Crystal, Symmetry, Functional, Average volume per atom [Å³/atom]
CoPt2Rh6, C2/m, DFT-PBEsol, 13.6
AgCuSn, F-43m, DFT (r2SCAN), 19.1
Ir4N3P5, P1, DFT-PBEsol, 12.8
FInSe, C2/m, HSE06+D3, 22.1